Simulation summary

DySBr (Pmmn) was studied in r²SCAN, of the electrons alone, at long wavelengths, where its birefringence equals 0.263 and its refractive index equals 2.069.
Within DFT (r2SCAN), RbLiCl2 (Cmcm) is found to have an energy of formation of -2.16 eV per atom.
Within hybrid DFT (HSE06), HfAs2O7 (R-3) is found to have a calculated band gap of 6.20 eV.
ZrNb5Ga2 (P-4m2) was studied in DFT (r2SCAN), where its net moment equals 0.00 μB per atom.